{"formula": "Cu2Al2Te3Se", "sg": "No. 17", "xc": "a search for surface states (r2SCAN)", "remark": "may differ on a face or cut of like energy", "calculated extension of empty surface states into the gap from the conduction band edge [eV]": 0.27, "calculated in-gap extent of occupied surface states above the bulk VBM [eV]": 0.00, "calculated portion of the bandgap spanned by surface states [eV]": 0.27}